DFT results

compound	space group	theory	high-frequency dielectric constant ε_∞ (r2SCAN)
cubic Ba2AuSb	Fm-3m, no. 225	r²SCAN	14.85
trigonal Tl2O	P-3m1, no. 164	r²SCAN	12.99
trigonal BaHgSbH	P3m1, no. 156	r²SCAN	15.74
Ga2GeSe2	P3m1	r²SCAN	8.22
trigonal LiAlMo2O8	P-3m1, no. 164	r²SCAN	3.37
Rb2CaSnO4	P21/m	r²SCAN	2.91
monoclinic Ca4LaO(BO3)3	Cm, no. 8	r²SCAN	3.05
Tl2AsF5	Fmm2	r²SCAN	3.12